PbSnGa2Se2 [#8], lattice parameters set to Ga2SnGeSe2 values | r2SCAN+rVV10 | density of states within about 0.2 eV of the Fermi level 0.284 states/eV per atom
GaAu2Y2 [#65] | r2SCAN+SOC | volume 22.1 Å³ per atom
In2Y2Se3S3 [#1] | DFT (PBEsol) | transverse speed of sound in a polycrystal 1.910 km/s | elastic Debye temperature 218.8 K
Ga6P3SbAs2 [#8] | HSE06 hybrid DFT | energy of formation -0.41 eV per atom